Simulation summary

r2SCAN predicts that σ-Ta2Al in P4_2/mnm has a K_0 of 185 GPa.
r2SCAN predicts that MgRuB in Fddd has a total magnetic moment per atom of 0.00 Bohr magnetons per atom.
r2SCAN gives rhombohedral PdAl a rigidity modulus of 72 GPa and a Young's modulus E of 189 GPa.
r2SCAN+rVV10 predicts that the (10-14) surface of BaGa2I6 in R3 (remark: perhaps lowered by a distortion) has a specific surface energy of 0.19 J m⁻².